wurtzite gallium nitride, (10-10) surface plane, t$_{film}$ = 11.2 Å by HSE06@PBE => calculated lowest direct bandgap 2.624 eV; vs experiment: bulk GaN (wurtzite, P63mc): band gap = 3.44 eV (300 K)